Simulation summary

MgYAu2 (P63/mmc), In substituting for Mg, 1 in 8
functional: HSE
density of states within about 0.4 eV of the Fermi level: 0.436 states/eV per atom

Zr₃Fe₂Si₃ (Cmcm), tin on the silicon site (next to 2 Fe and 7 Zr), 1 in 18
functional: HSE
density of states within about 0.4 eV of the Fermi level: 0.510 states/eV per atom